[PET-MAD-S 1.6 (machine-learned potential)] tetragonal yttrium iridium copper phosphide (Y2Ir4CuP3) (space group P-4m2), neutral vacant Cu site, 40-atom cell, from the pure elements: formation energy E_f = -0.47 eV
[DFT-PBEsol] tetragonal GeTe (germanium monotelluride) (space group P4/m), (001) facet, 9.9 Å film: electron affinity = 4.24 eV; vs experiment: GeTe (R3m): electron affinity = 4.2 eV (2e+20 carriers per cm³, from Al-Al2O3-GeTe junction, tunnelling)
[MACE-MPA-0 (machine-learned potential)] orthorhombic CoGa2Al6 intermetallic (space group Immm), (001) facet, 6.2 Å film: surface energy per unit area = 0.80 J m-2
[SG4] (11-20) trigonal ScCsGeBr6 surface (space group P312), 10.5 Å film: ionization energy = 6.08 eV
[DFT (r2SCAN)] tetragonal LaY3Ag2 intermetallic (space group P4/mmm): C33 = 62.51 GPa, C44 = 29.67 GPa, Poisson's ratio from the Hill-averaged bulk and shear moduli = 0.289, longitudinal sound velocity v_l (polycrystalline) = 3.562 km s⁻¹, v_t (polycrystal) = 1.941 km s⁻¹, Debye temperature Θ_D from the average sound velocity = 212.7 K
[DFT (r2SCAN)] HfNb2Mo8 (space group C2/m), (100) surface, 7.8 Å film: mean distance to the closest neighbouring atom = 2.667 Å, separation of the film's two opposite outermost atomic planes = 6.750 Å, closest atom–atom distance = 2.620 Å
[HSE03] tetragonal MgAg2Cu intermetallic (space group I4/mmm): theoretical band gap = 0.00 eV
[SOGGA] tetragonal Ta5W4Cu intermetallic (space group P4/mmm), (110) facet, 4.5 Å film: electron work function = 4.65 eV